Calculated properties

Formula, Symmetry, Functional, Bulk elastic modulus [GPa]
Ga₇Au₄Sc₃, C2/m, r2SCAN meta-GGA, 106
TiAsTe, Immm, r2SCAN+D4, 91
Y₂GeAs, Cmcm, r2SCAN meta-GGA, 81
La₅As₄Br, I4/m, r2SCAN+rVV10, 68
cadmium metavanadate, Pbcn, r2SCAN meta-GGA, 134
Ni₆H, P3̄m1, r2SCAN meta-GGA, 205
ordered Hf₀.₅Zr₀.₅Pt₃, P4/mmm, r2SCAN meta-GGA, 246
GaHo₄Ge₃, Pmm2, r2SCAN meta-GGA, 87
MoNb₈Ti₂, C2/m, r2SCAN meta-GGA, 168
RuCaSi₂, P2₁/m, r2SCAN meta-GGA, 116
NdThCo4, Pmmm, r2SCAN meta-GGA, 105
Al₄Co₅Ge, R3̄m, r2SCAN meta-GGA, 187
Zr₃Y₄O₁₂, P1, r2SCAN meta-GGA, 176
2H-CuScO2, P63/mmc, r2SCAN meta-GGA, 150
InPd, Pm3̄m, r2SCAN meta-GGA, 134
Nb₂InS₄, Imm2, r2SCAN meta-GGA, 49